HCl on β-Si3N4(0001) (6.0 F/nm², 6.0 NH/nm²), adsorbed as the whole molecule, 0.67 per square nanometre / RPA@PBEsol//r²SCAN+rVV10 (remark: not checked against measurements) / adsorption energy (negative if bound) -0.17 eV